Simulation summary

Formula & Functional & Dipole moment μ [D] \\
\hline
gaseous MoClF4 & ωB97X-D3(BJ) & 0.10 \\